{"compound": "Li₂SiF₆", "space_group": "P312, No. 149", "method": "HSE06", "computed lowest direct bandgap [eV]": 11.06}
{"compound": "FeCu₂Li₃O₆", "space_group": "C2/m, No. 12", "method": "r2SCAN+U", "maximum local moment m_max [μ_B]": 3.99}
{"compound": "K3AuGe4", "space_group": "Pmmn", "method": "r2SCAN", "magnetization M [μB/atom]": 0.00}
{"compound": "NbSe₂Br₂", "space_group": "C2/m, No. 12", "method": "HSE06", "computed lowest direct bandgap [eV]": 1.92}